Simulation summary

ZrO2 in P42/nmc, (100) surface, 8.9 Å film by LDA -> ionization energy 5.42 eV
LiNiO₂ in C2/m, (100) surface plane, slab thickness = 9.5 Å by PBEsol -> ionization energy 6.34 eV
W2Se3S in Cm, sheet, 1 layer by PBE+D3(BJ) -> ionization energy 5.18 eV
Ga₂AlN₃ in P3m1, (112̄0) surface plane, slab thickness = 4.7 Å by PBEsol -> ionization energy 5.48 eV